First-principles data

Crystal & Symmetry & Method & Remark & Result \\
\hline
HfVTa4Nb4 & P-1 & PET-OMAD-S (machine-learned potential) & - & polycrystalline shear modulus in the Voigt-Reuss-Hill approximation 27.03 GPa; isotropic Young's modulus in the Voigt–Reuss–Hill (VRH) scheme 76.56 GPa; maximum zone-centre phonon frequency ω$_{max}$ of the modelled cell 191.1 cm⁻¹; enthalpy of mixing ΔH$_{mix}$ from the C2/m end members VTa$_{2}$Nb$_{2}$ and HfTa$_{2}$Nb$_{2}$ -1.104 meV/atom; ν$_{VRH}$ 0.416; longitudinal acoustic velocity (polycrystalline average) 3.870 km s⁻¹ \\
rhombohedral CdSrICl$_{3}$ & R3m, rhombohedral & PET-OMat-S (machine-learned potential) & doubtful: it relaxed to a cell whose proportions differ from the given one's by over 8% & polycrystalline shear modulus in the Voigt-Reuss-Hill approximation 5.34 GPa; isotropic Young's modulus in the Voigt–Reuss–Hill (VRH) scheme 14.26 GPa; elastic tensor component C$_{11}$ 28.46 GPa; elastic tensor component C$_{12}$ 19.02 GPa; elastic tensor component C$_{13}$ 6.99 GPa; elastic tensor component C$_{33}$ 17.27 GPa \\
InGaBi2 & I-42d & PET-MAD-S 1.6 (machine-learned potential) & - & polycrystalline shear modulus in the Voigt-Reuss-Hill approximation 20.21 GPa; isotropic Young's modulus in the Voigt–Reuss–Hill (VRH) scheme 51.18 GPa; elastic tensor component C$_{11}$ 54.02 GPa; elastic tensor component C$_{12}$ 28.17 GPa; elastic tensor component C$_{13}$ 27.23 GPa; elastic tensor component C$_{33}$ 55.02 GPa \\
hexagonal SrCo$_{2}$Al$_{3}$ & P6/mmm, hexagonal & SevenNet-l3i5 (machine-learned potential) & - & polycrystalline shear modulus in the Voigt-Reuss-Hill approximation 35.45 GPa; isotropic Young's modulus in the Voigt–Reuss–Hill (VRH) scheme 93.22 GPa; elastic tensor component C$_{11}$ 113.8 GPa; elastic tensor component C$_{12}$ 50.70 GPa; elastic tensor component C$_{13}$ 78.16 GPa; elastic tensor component C$_{33}$ 129.6 GPa \\